DFT results

r²SCAN gives neutral antisite Au on the Cu sublattice (Au_Cu) in Cu4AuRh (space group F-43m) (24-atom cell, from the pure elements) (remark: doubtful) a formation energy of 0.7 eV.
HSE predicts that the (100) Cu5Ag2 surface (space group I4/mmm) (5.5 Å film) (remark: doubtful: it includes the strain energy of another functional's geometry) has a surface energy of 1.2 J/m2.
LDA gives the (11-20) surface of BaNiCu2 (space group R3m) (10.4 Å film) (remark: doubtful: it includes the strain energy of another functional's geometry) a surface energy of 1.1 J/m2.
rVV10 predicts that a Bi dopant on a Te site (Bi_Te) (site 2 of 2) in Pt3SSe3Te2 (space group Cm) (1 in 12) has a density of states within about 0.4 eV of the Fermi level of 0.298 states/eV per atom.
r²SCAN predicts that P substituting for N (4-fold site) in SrHf2N3 (space group C2/m) (1 in 15) has a density of states within about 0.4 eV of the Fermi level of 0.261 states/eV per atom.
r²SCAN gives PtCu3 (space group R-3m) a lattice constant a of 2.659 Å, a lattice constant c of 49.85 Å, a density of 12.59 g/cm³, a mean distance to the nearest neighbour of 2.561 Å and a shortest distance between two atoms of 2.504 Å.
HSE predicts that neutral interstitial H (H_i) in AuKRbP (space group Ama2) (32-atom cell) has a calculated widest gap near the Fermi level of 1.393 eV and a calculated gap between filled and empty levels of 0.000 eV.
GGA-PBEsol gives NaAcPb2S4 (space group I-4m2) a volume of 26 Å³/atom.
HSE predicts that the (101) AuPt2La2 surface (space group P4/mbm) (12.1 Å film) has a work function of 2.7 eV.
HSE gives the (010) GaY3Si3 surface (space group Imm2) (10.4 Å film) a calculated band gap of 0.0 eV.
PET-MAD-S 1.6+D3(BJ) (machine-learned potential) predicts that an atomically thin sheet of Sn3Nb2S10 (space group C2/m) (1 layer) has a formation energy of -0.7 eV/atom.
BEEF-vdW gives the (010) ZnBeS2 surface (space group Cm) (7.2 Å film) (remark: doubtful: it includes the strain energy of another functional's geometry) a surface energy of 0.5 J/m2.